Simulation summary

Q: What does r2SCAN+D3(BJ) give for Sc2VN3(10-10) [No. 164] (5.3 Å slab)?
A: The surface energy is 2.9 J/m².

Task: estimate the PBEsol result for the (010) surface of W3Ag [Cmmm] (8.8 Å film).
Answer: surface energy 2.7 J/m²

Task: estimate the r2SCAN+D3(BJ) result for rock-salt caesium chloride(001) (10.4 Å slab) (remark: doubtful: it includes the strain energy of another functional's geometry).
Answer: surface energy 0.1 J/m²

Q: What does PET-OMat-S (machine-learned potential) give for HfTiCo2Sb2(11-20) [No. 160] (4.2 Å slab)?
A: The surface energy is 1.6 J/m².